{"formula": "silver lithium sulfide Ag3LiS2", "sg": "Ibam", "case": "+1.5% uniaxial deformation along [100]", "xc": "PBE0@PBE", "calculated band gap E_g [eV]": 3.1}